Simulation summary

Task: estimate the r2SCAN meta-GGA result for Pd5BaSb2 (Immm, no. 71).
Answer: Fermi-level DOS including spin-orbit effects 0.48 per eV per atom

Task: estimate the r2SCAN meta-GGA result for YZr9O20 (P1).
Answer: bulk modulus divided by modulus of rigidity 2.70, longitudinal elastic wave velocity (v_l) 6.49 km/s, transverse sound velocity 3.23 km/s, v_m 3.63 km/s, θ_Debye 478 K and lower limit of lattice thermal conductivity 1.4 W/mK

Q: What does r2SCAN meta-GGA give for RhFeAs4 (P2/m, no. 10)?
A: The V_zz(Fe) is 7.12 ×10²¹ V/m², the asymmetry parameter η of the Fe EFG tensor is 0.94, the V_zz(Rh) is 8.85 ×10²¹ V/m² and the asymmetry parameter η of the Rh EFG tensor is 0.82.

Task: estimate the r2SCAN+rVV10 result for the 119Sn Mössbauer spectrum of Cs2Hg2SnCl4 (I4/mmm).
Answer: chemical isomer shift of tin relative to SnO2 or CaSnO3 3.36 mm/s, quadrupole splitting ΔE_Q of Sn 2.06 mm/s, V_zz(Sn) -24.8 ×10²¹ V/m² and asymmetry parameter η of the Sn EFG tensor 0.00